{"compound": "MgPdC", "space_group": "P4/mmm", "method": "r2SCAN", "total magnetic moment per atom [μB per atom]": 0.0}
{"compound": "ZrTi2Fe2Rh3Sn3", "space_group": "P3m1, trigonal", "method": "r2SCAN", "density ρ [g/cc]": 8.69, "energy relative to the most stable decomposition products [meV/atom]": 55, "atomisation energy per atom [eV/atom]": 5.15, "DOS at EF [per eV per atom]": 0.54}
{"compound": "Ni2C", "space_group": "R-3m, rhombohedral", "method": "r2SCAN", "max. atomic moment [Bohr magnetons]": 0.86, "μ_0M_s [T]": 0.59, "magnitude of the spin polarization at the Fermi level [%]": 71, "energy of the lowest non-ferromagnetic order relative to the ferromagnetic state [meV per magnetic atom]": 8}
{"compound": "ScZr3Fe3RuSn4", "space_group": "Pm, monoclinic", "method": "r2SCAN", "shear modulus μ [GPa]": 47, "E-modulus [GPa]": 123}
{"compound": "NaAgCuAuS2", "space_group": "Fddd, orthorhombic", "method": "r2SCAN", "formation energy per atom [eV/atom]": -0.5}
{"compound": "HoCoFeCl7", "space_group": "C2", "method": "r2SCAN+U+rVV10", "remark": "4f levels left out", "calculated Eg^dir [eV]": 3.05}
{"compound": "Lu4FeCo3C4", "space_group": "P4_2/mmc, tetragonal", "system": "double counting: fixed, bands: r2scan, kelvin: 600", "method": "r2SCAN+DMFT at 600 K with a fixed double counting", "spectral weight on magnetic ions normalised to the total at the poorer edge of the DMFT energy gap, assigned 0 if there is no gap or a broad band sets it [%]": 0.00}
{"compound": "Co2NbTe6", "space_group": "R3m, rhombohedral", "method": "r2SCAN+rVV10", "remark": "the magnetic order is undecided", "max. atomic moment [Bohr magnetons]": 0.39, "μ_0M_s [T]": 0.04, "magnitude of the spin polarization at the Fermi level [%]": 7}
{"compound": "Be3AlN3", "space_group": "P6_3/mmc, hexagonal", "method": "r2SCAN", "total magnetic moment per atom [μB per atom]": 0.0}
{"compound": "Cu3CoFe8O16", "space_group": "Pmna, orthorhombic", "method": "r2SCAN", "shear modulus μ [GPa]": 58, "E-modulus [GPa]": 156}
{"compound": "Pd3Si", "space_group": "Pnma, orthorhombic", "method": "r2SCAN, from the Fermi surface", "average Drude plasma frequency [eV]": 2.71}
{"compound": "Cr2Se2IBr", "space_group": "P3m1", "system": "(10-14) surface", "method": "r2SCAN+rVV10", "remark": "may be polar", "surface energy σ [J/m²]": 0.5}
{"compound": "CaMn4Al8", "space_group": "I4/mmm, tetragonal", "method": "r2SCAN", "bulk modulus [GPa]": 82}
{"compound": "(001)-oriented CaCr2S4 surface", "space_group": "Pnma, orthorhombic", "method": "r2SCAN", "surface energy σ [J/m²]": 0.9}
{"compound": "Ni2MoO5", "space_group": "P-1, triclinic", "method": "r2SCAN+U", "density ρ [g/cc]": 5.18, "energy relative to the most stable decomposition products [meV/atom]": 57}
{"compound": "VCu2Bi", "space_group": "I4/mmm, tetragonal", "method": "r2SCAN+rVV10", "mean atomic volume [Å3/atom]": 17}
{"compound": "In4AlN5", "space_group": "Pna21", "method": "r2SCAN", "formation energy per atom [eV/atom]": -0.4}
{"compound": "Na2BaMgI6", "space_group": "P2_1, monoclinic", "method": "r2SCAN", "density ρ [g/cc]": 4.27, "energy relative to the most stable decomposition products [meV/atom]": 33, "atomisation energy per atom [eV/atom]": 2.90}
{"compound": "ordered Cs0.25K0.5Li0.25Ge", "space_group": "Pnma, orthorhombic", "method": "r2SCAN", "mean atomic volume [Å3/atom]": 31}
{"compound": "Ti2O3", "space_group": "Immm", "method": "HSE06", "density ρ [g/cc]": 4.30, "experiment": "Ti2O3 (R-3c): density = 4.486 g/cm³ (298 K)"}
{"compound": "LiGaAl2As2Se2", "space_group": "Pmc2_1, orthorhombic", "method": "r2SCAN", "bulk modulus [GPa]": 53}
{"compound": "Sr7Tc9O27", "space_group": "P-31m", "method": "r2SCAN", "density ρ [g/cc]": 5.94, "energy relative to the most stable decomposition products [meV/atom]": 28, "atomisation energy per atom [eV/atom]": 5.64, "DOS at EF [per eV per atom]": 0.44}
{"compound": "BaCaVO(PO4)2", "space_group": "P2_1/c, monoclinic", "method": "r2SCAN+U", "calculated energy band gap [eV]": 2.3}
{"compound": "CuHg3AlO5", "space_group": "P1, triclinic", "method": "r2SCAN+rVV10", "max. atomic moment [Bohr magnetons]": 0.61, "μ_0M_s [T]": 0.00, "energy of the lowest non-ferromagnetic order relative to the ferromagnetic state [meV per magnetic atom]": -20}